r2SCAN with HSE06 band edges run on Ba3HfF10 (Cmcm), samarium incorporated on the barium sublattice, site 4c at 0 0.11 0.25, in the growth that favours it most (remark: further charges may be stable) finished: defect formation energy at mid-gap = -1.53 eV
r2SCAN with HSE06 band edges run on 3R-AgScO2, strontium incorporated on the silver sublattice, in equilibrium with the phases into which the crystal would decompose (remark: further charges may be stable) finished: defect formation energy at mid-gap = 2.27 eV
r2SCAN with HSE06 band edges run on ZnSe2O5 (Pbcn), missing oxygen atom, site 8d at 0.2 0.21 0.16, in equilibrium with the phases into which the crystal would decompose (remark: further charges may be stable) finished: defect formation energy at mid-gap = 1.29 eV
r2SCAN with HSE06 band edges run on diamond cubic Si (Fd-3m), Se on Si's site, in the growth that favours it most (remark: further charges may be stable) finished: defect formation energy at mid-gap = 1.97 eV